Calculated properties

At the DFT-HSE06 level, Si on Hf's site next to Ta on Hf's site in monoclinic HfO2 (P21/c) (charge 0, spin 1/2, about C1 symmetry, nucleus: O with 1 Si at 1.70 Å and 2 Hf at 2.13 Å, 1.7 Å from the atom with the most spin) shows a principal ¹⁷O hyperfine value (smallest in size) of -20.9 MHz, a principal ¹⁷O hyperfine value (middle in size) of -21.5 MHz, a principal ¹⁷O hyperfine value (largest in size) of -43.5 MHz and a core-polarization part of the isotropic ¹⁷O hyperfine coupling of 5.35 MHz.
According to DFT-HSE06, Tc replacing Al in α-Al2O3 (R-3c) (charge +3, spin 1/2, about C1 symmetry, nucleus: O with 3 Al at 1.91 to 2.12 Å and 1 Tc at 1.95 Å, 1.95 Å from the atom with the most spin) has a principal ¹⁷O hyperfine value (smallest in size) of 5.44 MHz, a principal ¹⁷O hyperfine value (middle in size) of 6.92 MHz, a principal ¹⁷O hyperfine value (largest in size) of -9.36 MHz and a core-polarization part of the isotropic ¹⁷O hyperfine coupling of 1.90 MHz.
According to DFT-HSE06, Co replacing Zr in baddeleyite (ZrO2) (charge +2, spin 5/2, about C1 symmetry, nucleus: O with 1 Co at 2.18 Å and 2 Zr at 2.25 to 2.30 Å, 2.18 Å from the atom with the most spin) (remark: a lower, rearranged state exists; the ground state is unsure) has a principal ¹⁷O hyperfine value (smallest in size) of 0.78 MHz, a principal ¹⁷O hyperfine value (middle in size) of 7.62 MHz, a principal ¹⁷O hyperfine value (largest in size) of -68.6 MHz and a core-polarization part of the isotropic ¹⁷O hyperfine coupling of 24.9 MHz.